Simulation summary

Crystal  Symmetry  Case  Functional  Remark  Result  measured
B2 strontium monoxide  -  at 20 GPa  HSE  -  calculated smallest valence-to-conduction band gap at the same k-point 4.240 eV; harmonic average of the effective mass of holes over crystal directions 0.767 m_e  SrO (phase not stated) at ambient pressure: smallest direct gap 5.79 eV (2 K, at X)
CsPdO₆Br  P312  +2.25% biaxial strain in the (11-20) plane  DD-r2SCANH  -  calculated smallest valence-to-conduction band gap at the same k-point 3.810 eV  -
K₂CdGe  Cmcm  at 3 GPa  rSCAN  doubtful: the gap is so narrow that the bands may be crossed or inverted  calculated smallest valence-to-conduction band gap at the same k-point 0.353 eV  -
Sr₂Ca₂AsBiO  I4mm  -  HSE  -  calculated smallest valence-to-conduction band gap at the same k-point 1.600 eV  -
C7H4Br2Se  P21/m  -  RS-DDH  -  calculated smallest valence-to-conduction band gap at the same k-point 2.346 eV  -
Ba₄SiGe₃N₈  P-4  -  GGA-PBEsol  -  calculated smallest valence-to-conduction band gap at the same k-point 2.659 eV  -
K₂Ge₂Br₄ICl  Pm  -  HSE  -  calculated smallest valence-to-conduction band gap at the same k-point 3.243 eV  -
Na₃AuS₂  R32  on the lattice of Ag3AuS2  HSE12s  -  calculated smallest valence-to-conduction band gap at the same k-point 4.096 eV; harmonic average of the effective mass of holes over crystal directions 1.257 m_e  -
Al₆Se₅S  P3m1  at 2 GPa  revPBE0  -  calculated smallest valence-to-conduction band gap at the same k-point 3.858 eV  -
C₆Cl₄O₂  P2₁/c  +3% biaxial strain in the (001) plane  SCAN0  -  calculated smallest valence-to-conduction band gap at the same k-point 3.535 eV  -
tetragonal caesium lead bromide  -  -  B3LYP  -  calculated smallest valence-to-conduction band gap at the same k-point 3.155 eV  -
beryllium monosulfide  P4₂/mnm  -  HSE  -  calculated smallest valence-to-conduction band gap at the same k-point 4.944 eV  -